Computed values

1. monoclinic Mn₆Fe₃Co₂Ni [No. 8]: PBEsol theoretical bandgap energy 0.00 eV